DFT results

HfO2: the (−111) surface of monoclinic HfO2 with 3 F and 3 H added, structure 7a54ce was studied in PBEsol, where its energy relative to the initial configuration equals -0.78 eV.

Within DFT-r2SCAN, hexagonal B1 Co1 [P63/mmc] is found to have a net magnetization of 0.0 μB/atom.